First-principles data

NbVAu8 [Cmmm]; WC; magnetic moment: 0.1 μB per atom
magnesium hafnium nitride MgHf3N4 [No. 221]; PET-OMAD-S (machine-learned potential); longitudinal speed of sound in a polycrystal: 6.325 km/s; transverse speed of sound in a polycrystal: 3.954 km/s; elastic Debye temperature: 581.1 K
AgYGaSn [Pmmm]; vdW-DF3-opt2; density of states within about 0.2 eV of the Fermi level: 0.387 states/eV per atom; mean Fermi velocity: 7.468 10⁵ m/s
Pt2Se3Te [No. 156], +1% axial strain in the [1-100] direction; optPBE-vdW; volume: 23 Å³ per atom
Rh-Ni-Mg-In compound Rh2Ni2Mg3In [No. 69]; r²SCAN; density of states within about 0.2 eV of the Fermi level: 0.221 states/eV per atom
Mg2Ge (dimagnesium germanide) [No. 129]; PBEsol; transverse speed of sound in a polycrystal: 3.026 km/s; elastic Debye temperature: 367.5 K; vs measured: Mg2Ge (Fm-3m): Debye temperature 363 K
indium oxide In3O2 [No. 166]; PBEsol (remark: without LO-TO splitting); highest zone-center phonon: 330 cm⁻¹
rubidium cesium technetium oxide Rb2CsTcO4 [No. 82]; r²SCAN+D3(BJ); electron effective mass: 1.61 electron masses
niobium cobalt silicide NbCoSi [No. 216]; LDA; electron effective mass: 0.20 electron masses
Sr3Al2As3P [C2], -2.4% uniaxial strain along [100]; HSE06 (remark: without LO-TO splitting); highest zone-center phonon: 393 cm⁻¹
GaAl3P2N2 [No. 139]; HSE06; calculated band gap: 0.0 eV
TiAg3LiSe3S [No. 160]; PBEsol+U; transverse speed of sound in a polycrystal: 1.591 km/s; elastic Debye temperature: 183.9 K
gold silver silicide Au5AgSi [No. 123]; PET-OMAD-S (machine-learned potential) (remark: without LO-TO splitting); highest zone-center phonon: 289 cm⁻¹
B1 aluminium nitride, +2.4% (001) biaxial strain, out-of-plane dimension fixed; HSE06+BSE; refractive index at 589 nm with excitons: 2.407; vs measured: unstrained AlN (P63mc): refractive index 2.15 (at 413.3 nm)
SnPb4Ge5 [R3m]; PBEsol; lowest optical phonon at the zone centre (negative if imaginary): 22.21 cm⁻¹
Sb2AsP9 [No. 1]; rVV10 (remark: without LO-TO splitting); highest zone-center phonon: 396 cm⁻¹
hafnium zirconium titanium telluride HfZrTiTe6 [No. 146]; SCAN+rVV10; formation energy: -0.9 eV per atom
Sr2ThCu2S5 [C2/m]; HISS+SOC (remark: without LO-TO splitting); highest zone-center phonon: 339 cm⁻¹
Ga-Y-Ag compound GaY2Ag [No. 225]; HSE06 (remark: doubtful: it includes the strain energy of another functional's geometry); formation energy: -0.6 eV per atom
D022 TiAl3 [I4/mmm]; r²SCAN; density of states within about 0.2 eV of the Fermi level: 0.406 states/eV per atom; mean Fermi velocity: 5.016 10⁵ m/s; shear modulus (Hill average): 97.04 GPa; Young's modulus (Hill average): 227.5 GPa; elastic constant C11: 210.3 GPa; elastic constant C12: 92.40 GPa; vs measured: shear modulus 93 GPa (tI8, polycrystal, average of single-crystal constants), Young's modulus 215 GPa, C11 217.7 GPa (tetragonal, single crystal), C12 57.7 GPa (tetragonal, single crystal)
GeSi3 [R3m], +0.8% biaxial strain in the (0001) plane; GFN1-xTB (tight binding); calculated smallest direct gap: 0.934 eV
Sc-Zn-Al compound ScZn4Al [No. 216]; HSE06; density of states within about 0.2 eV of the Fermi level: 0.335 states/eV per atom
Cs-Ca-Cd-Bi compound Cs2CaCdBi2 [No. 115]; PET-OMAD-S (machine-learned potential); formation energy: -0.6 eV per atom
CaPdAl6 [P4/mmm], -2.4% biaxial strain in the (001) plane; PBEsol (remark: doubtful); energy relative to the unstrained cell: 6.715 meV/atom
Ag-Pd-Cu-Sn compound AgPdCuSn [No. 119]; PBEsol; resistivity times mean free path, ρλ (mean over directions): 9.007 10⁻¹⁶ Ω m²; resistivity times mean free path, ρλ (in the basal plane): 9.158 10⁻¹⁶ Ω m²; resistivity times mean free path, ρλ (along c): 8.718 10⁻¹⁶ Ω m²; Poisson's ratio (Hill average): 0.391; longitudinal speed of sound in a polycrystal: 4.162 km/s; transverse speed of sound in a polycrystal: 1.762 km/s
TiSiO4 [I41/a]; PBEsol+SOC; lowest optical phonon at the zone centre (negative if imaginary): 223.0 cm⁻¹
Pt5Cd [P4/mmm]; PET-OMat-S (machine-learned potential); formation energy: -0.1 eV per atom
Zr-Zn compound Zr2Zn [No. 12], with the lattice vectors of Zr2Au; HSE06 (remark: doubtful); calculated band gap: 0.0 eV
SrK2GeCl6 [No. 146]; MACE-MPA-0 (machine-learned potential) (remark: without LO-TO splitting); highest zone-center phonon: 230 cm⁻¹
BaCuIn [P-6m2]; PBEsol; resistivity times mean free path, ρλ (mean over directions): 14.67 10⁻¹⁶ Ω m²; resistivity times mean free path, ρλ (in the basal plane): 15.89 10⁻¹⁶ Ω m²; resistivity times mean free path, ρλ (along c): 12.72 10⁻¹⁶ Ω m²; Poisson's ratio (Hill average): 0.364; longitudinal speed of sound in a polycrystal: 2.938 km/s; transverse speed of sound in a polycrystal: 1.359 km/s
AuGeSb [No. 156], with the lattice vectors of AuGeAs; r²SCAN (remark: without LO-TO splitting); highest zone-center phonon: 170 cm⁻¹
Ga2TeS [P63mc], +2.4% biaxial strain in the (0001) plane, other dimensions held; PBEsol+D3(BJ); energy relative to the unstrained cell: 9.195 meV/atom; mean in-plane stress, positive in tension: 2.351 GPa